CdHg5S4Se2 (P1, no. 1) was studied in HISS+SOC (remark: doubtful: it includes the strain energy of another functional's geometry), where its alloy formation enthalpy from the C2 parent compounds Hg3S2Se and Cd3S2Se equals 2.615 meV atom⁻¹.

Within HSE06+D3(BJ), Cd2HgS2Se (P1, no. 1) (remark: doubtful: it includes the strain energy of another functional's geometry) is found to have an alloy formation enthalpy from the C2 parent compounds Hg3S2Se and Cd3S2Se of 13.57 meV atom⁻¹.